DFT results

tin germanide Sn6Ge (#123); DFT-r2SCAN; ρ_calc 6.85 g cm⁻³; formation energy ΔEcp relative to the most competing phases 240 meV atom⁻¹; cohesive energy of the solid 3.11 eV atom⁻¹; DOS(EF) 0.52 per eV per atom
copper magnesium rhodium oxide Cu7MgRh6O14 (#2); DFT-r2SCAN; modulus of rigidity (G) 46 GPa; elastic modulus (E) 127 GPa
manganese iron oxide Mn3Fe9O16 (#8); r²SCAN+U; atomic volume 11.1 Å^3/atom
gold gallium selenide AuGaSe2 (#5); DFT-r2SCAN; atomic volume 24.2 Å^3/atom